First-principles data

According to r²SCAN, a Zn atom (bonded to 5 O; 2.39 Å from the defect) at interstitial H (charge +1; as a hydroxyl; nearest metals Zn at 2.4 Å, Zn at 2.5 Å, In at 2.7 Å, Ga at 2.7 Å and Zn at 2.8 Å) in amorphous InGaZnO4 (cooled at 3 K/ps) (remark: not checked against measurements; a learned potential made the glass; includes a lasting rearrangement of the glass; without the cell's charged background, about 0.2 eV higher per unit of positive charge; with the core hole its sign may differ) has a Zn 1s binding energy shift in the initial-state approximation, relative to the Zn mean in the pristine film of 0.08 eV and a ΔEB(Zn 1s, initial state) with respect to the same site in the defect-free cell of 0.10 eV.